monoclinic double perovskite CrSr2SbO6 (C2/m, No. 12) / r2SCAN+U shifted to the HSE06 gap / n∞: 1.97 / optical permittivity ε_opt: 3.86 / refractive index at 589 nm: 2.00 / birefringence in the long-wavelength limit: 0.014 / birefringence at 589 nm: 0.015 / Abbe value: 36
orthorhombic perovskite NbKO3 / r2SCAN shifted to the HSE06 gap / n∞: 2.15 / optical permittivity ε_opt: 4.60 / refractive index at 589 nm: 2.22 / birefringence in the long-wavelength limit: 0.091 / birefringence at 589 nm: 0.113 / Abbe value: 22; vs measured: refractive index 2.33 (at 633 nm), electronic permittivity 4.5 (single crystal, at 1060 nm, square of refractive index at 1.06 um), size of the birefringence 0.1789 (orthorhombic, single crystal, at 532 nm)
monoclinic Cr5InSe8 (Cm, No. 8) / r2SCAN shifted to the HSE06 gap / n∞: 3.54 / optical permittivity ε_opt: 12.5 / refractive index at 589 nm: 3.55 / birefringence in the long-wavelength limit: 0.232 / birefringence at 589 nm: 0.901 / direct optical absorption onset E_onset at 1 μm⁻¹: 1.15 eV
trigonal HfSe2O8 (P-3m1, No. 164) / r2SCAN+rVV10 shifted to the HSE06 gap / n∞: 1.76 / optical permittivity ε_opt: 3.10 / refractive index at 589 nm: 1.78 / birefringence in the long-wavelength limit: 0.035 / birefringence at 589 nm: 0.035 / Abbe value: 47